DFT results

* rhombohedral Ba₃W₂O₉(112̄0) covered by hexagonal Pd₂Si(112̄1): r2SCAN+rVV10 minimum distance across the interface d_min 1.66 Å, interface dipole potential 2.60 eV
* rhombohedral Ga₃PO₇(112̄0) covered by tetragonal Sr₄As₂O(001): r2SCAN+rVV10 minimum distance across the interface d_min 2.36 Å
* trigonal GeO₂(101̄0) covered by hexagonal CuAlO₂(112̄0): r2SCAN+rVV10 minimum distance across the interface d_min 1.78 Å, interface dipole potential -2.68 eV
* cubic Ge(100) covered by cubic PbS(110), fit 4: r2SCAN+rVV10 minimum distance across the interface d_min 2.44 Å, interface dipole potential -0.402 eV
* orthorhombic AlGaN₂(010) [wurtzite (10-10)] covered by hexagonal Pd₂Si(101̄0): r2SCAN+rVV10 minimum distance across the interface d_min 1.79 Å, interface dipole potential 0.272 eV
* trigonal La₂O₃(0001) covered by rock-salt NdTe(100): r2SCAN+rVV10 minimum distance across the interface d_min 2.28 Å, interface dipole potential 1.02 eV
* rhombohedral B₆P(011̄2) covered by fcc Rh(110): r2SCAN+rVV10 minimum distance across the interface d_min 1.96 Å, interface dipole potential -0.306 eV
* rhombohedral RbSmO₂(0001) covered by fcc Al(111): r2SCAN+rVV10 minimum distance across the interface d_min 3.69 Å, interface dipole potential 2.45 eV